First-principles data

La6CoSn2 [P-62m, #189], biaxially strained by -1.5% in the (0001) plane by DFT (PBEsol) → density of states within about 0.2 eV of the Fermi level 1.288 states/eV per atom, energy relative to the unstrained cell 3.203 meV/atom, mean in-plane stress, positive in tension -1.238 GPa
LaMnSbO6 [P312, #149], biaxially strained by -2% in the (0001) plane by r2SCAN+rVV10 → largest spin moment on one atom 2.614 μB, orbital moment of the most magnetic element -0.017 μB, energy relative to the unstrained cell 10.04 meV/atom, mean in-plane stress, positive in tension -6.218 GPa
SnCl2F [I4/mmm, #139], under 6 GPa by GLLB-SC (remark: doubtful) → hole mass (harmonic mean over directions) 0.453 m_e
Pt3PdTe8 [R-3m] by HSE06+D3(BJ) → density of states within about 0.4 eV of the Fermi level 0.240 states/eV per atom
Ba2Ca2PBiS [I4mm] by MACE-MPA-0+D3(BJ) (machine-learned potential) → elastic constant C11 90.52 GPa, elastic constant C12 14.87 GPa, elastic constant C13 10.97 GPa, elastic constant C33 72.41 GPa, elastic constant C44 -113.8 GPa
CeCoAs2 [P4/nmm, #129] by PET-OMat-S (machine-learned potential) → volume 19.0 Å³ per atom
Sc5Ag4Tl [P4/mmm, #123] by DFT-LDA → calculated band gap 0.00 eV
TaMoRh8 [Cmmm, #65], biaxially strained by +1% in the (001) plane by DFT (r2SCAN) → lattice constant a 3.893 Å, lattice constant b 19.41 Å, lattice constant c 3.812 Å, density 12.68 g/cm³, mean distance to the nearest neighbour 2.695 Å, shortest distance from Rh to its first shell of neighbours 2.652 Å
Fe2Pt7 [P-31m, #162], +0.5% axial strain in the [0001] direction by DFT (PBEsol) → mean transverse strain -0.152 %
Mg2TiAl [P4/mmm] by DFT (r2SCAN) → volume 18.3 Å³ per atom
ScInGa2Se6 [Imm2, #44] by DFT (PBEsol) → calculated band gap 0.00 eV
Cu2MnSiSSe3 [Cm, #8] by PBEsol+SOC → largest spin moment on one atom 4.187 μB, largest orbital moment on one atom, in size 0.008 μB
Zr2B3 [Cmcm, #63] by optB86b-vdW → density of states within about 0.2 eV of the Fermi level 0.393 states/eV per atom
TeO2 [Ima2, #46], sheared by +3% between the [001] and [100] axes by DFT (PBEsol) → hole mass (harmonic mean over directions) 1.333 m_e, energy relative to the unstrained cell 0.605 meV/atom, shear stress 0.410 GPa
Mn4FeCoAl6 [Amm2, #38] by DFT (r2SCAN) (remark: doubtful) → calculated band gap 0.00 eV
α-rhombohedral B, -0.8% axial strain in the [11-20] direction by MACE-MPA-0 (machine-learned potential) → energy relative to the unstrained cell 0.379 meV/atom, uniaxial stress, positive in tension -2.131 GPa